| formula | space group | system | method | remark | result |
|---|---|---|---|---|---|
| Ca$_4$NSbTe | Cmcm | - | DFT (PBEsol) | - | lowest Γ-point phonon frequency excluding acoustic modes (imaginary reported as negative) 76.22 cm⁻¹ |
| WTiS$_2$Te$_2$ | P$\bar{6}$m2 | - | SCAN | - | net magnetic moment μ 0.0 Bohr magnetons per atom |
| Sc2SnSe5 | P-1 | - | HSE06+D3(BJ) | doubtful: the gap is so narrow that the bands may be crossed or inverted | calculated lowest direct bandgap 0.743 eV |
| GeSi$_2$ | P3m1 | +2.4% uniaxial strain along [0001], other dimensions held | DFT (r2SCAN) | - | ⟨d$_{NN}$⟩ 2.395 Å; shortest center-to-vertex distance in the Si coordination polyhedron 2.386 Å; longest Si bond length in the first coordination shell 2.447 Å |
| LiLaPbSeTe$_2$ | Cmcm | - | WC | doubtful: it includes the strain energy of another functional's geometry | enthalpy of formation -1.1 eV/atom |
| ordered Cs$_{0.5}$Rb$_{0.5}$Te | Pmc2$_1$ | - | SCAN+rVV10 | - | enthalpy of formation -1.0 eV/atom |
| BeHg2ZnTe4 | R3m | +1.2% biaxial strain in the (10-10) plane | DFT (PBEsol) | without LO-TO splitting | highest optical phonon frequency at Γ 450 cm⁻¹ |
| IrW$_2$Ti | P4$_2$/mmc | on the lattice of TiV2Ir | DFT (r2SCAN) | - | electronic DOS in a window of about ±0.2 eV centered on the Fermi energy 0.822 states/eV per atom |
| W$_3$V | P4/mmm | - | MACE-MPA-0 (machine-learned potential) | - | V/N 16 Å³ per atom |
| Pb$_2$FeLiO$_6$ | R3 | - | optPBE-vdW | - | electronic DOS in a window of about ±0.2 eV centered on the Fermi energy 0.371 states/eV per atom; electron spin polarization in an energy window around E$_F$ -67.63 %; maximum site-projected spin moment 1.486 Bohr magnetons |
| Ga$_2$Se$_2$S | Cm | - | optB88-vdW | doubtful: it includes the strain energy of another functional's geometry | enthalpy of formation -0.6 eV/atom |
| CsRbZnSe | F-43m | on the lattice of CsRbZnTe | DFT (r2SCAN) | - | calculated lowest direct bandgap 2.132 eV |
| Na$_5$PS | P4/mmm | - | PET-OMat-S (machine-learned potential) | without LO-TO splitting | highest optical phonon frequency at Γ 264 cm⁻¹ |
| B$_5$P$_4$Sb | Imm2 | - | DFT (PBEsol) | - | calculated band gap E$_g$ 0.4 eV |
| NaLi2Se2S7 | Imm2 | - | hybrid DFT (HSE06) | - | electronic DOS in a window of about ±0.4 eV centered on the Fermi energy 0.128 states/eV per atom |
| ordered SnGe$_{1.5}$Si$_{0.5}$N$_4$ | R3m | -1.5% uniaxial strain along [0001] | DFT (PBEsol) | - | lowest Γ-point phonon frequency excluding acoustic modes (imaginary reported as negative) 115.2 cm⁻¹; lattice thermal conductivity (κ$_{xx}$ + κ$_{yy}$ + κ$_{zz}$)/3 at 300 K 16.69 W/m-K; phonon thermal conductivity perpendicular to the c-axis at 300 K 15.61 W/m-K; c-axis lattice thermal conductivity at 300 K 18.85 W/m-K; direction-averaged lattice contribution to the thermal conductivity at 300 K with every element isotopically pure 17.25 W/m-K |
| Ga$_3$YN$_4$ | I$\bar{4}$2m | - | DFT-LDA | - | V/N 13 Å³ per atom |
| Pb$_2$CdSe$_3$ | P$\bar{3}$m1 | - | SevenNet-l3i5 (machine-learned potential) | - | bulk modulus B 53 GPa |
| Al$_2$Mg$_2$S$_2$Se$_3$ | P$\bar{3}$m1 | - | DFT (r2SCAN) | - | calculated band gap E$_g$ 2.1 eV |
| Ag$_2$BC$_2$ | I4/mmm | - | hybrid DFT (HSE06) | - | V/N 13 Å³ per atom |
| Li$_2$CsP | R$\bar{3}$m | - | PBEsol+D3(BJ) | - | enthalpy of formation -0.6 eV/atom |
| AlCa$_3$O$_4$F | I4/mcm | on the lattice of Sr3AlO4F | r²SCAN+D3(BJ)-ATM | - | lowest Γ-point phonon frequency excluding acoustic modes (imaginary reported as negative) -128.2 cm⁻¹; average high-frequency dielectric constant 3.185; n$_{avg}$ (long-wavelength limit, mean over directions) 1.785; signed birefringence (n$_ε$ − n$_ω$) -0.015 |
| high-temperature tetragonal NbPO$_5$ | - | +1.6% biaxial strain in the (100) plane | DFT (r2SCAN) | - | lowest Γ-point phonon frequency excluding acoustic modes (imaginary reported as negative) 52.53 cm⁻¹ |
| Mo$_3$AsP$_2$ | R32 | - | PET-OMAD-S (machine-learned potential) | - | bulk modulus B 207 GPa |